Computed values

LAK on r2SCAN geometries gives an O atom (bonded to 2 In, 1 Ga and 1 Zn; 3.23 Å from the defect) at an O vacancy holding two H (charge +2; as one H on metal and a hydroxyl; the missing O was bonded to 1 In and 2 Ga; nearest metals Ga at 1.9 Å, Ga at 2.1 Å, In at 2.3 Å, Zn at 2.9 Å and Zn at 3.1 Å) in am-InGaZnO4 (remark: such values missed their lab check; a learned potential made the glass; includes a lasting rearrangement of the glass) a C_Q(¹⁷O) of 4.92 MHz.
HSE06 on r2SCAN geometries predicts that an O atom (bonded to 2 In and 1 Ga at 1.89 to 2.12 Å) in a-In–Ga–Zn–O with cation ratio In:Ga:Zn = 4:1:1 (quenched, defect-free, sample ID 2) (remark: such values missed their lab check; a learned potential made the glass) has a C_Q(¹⁷O) of 5.50 MHz.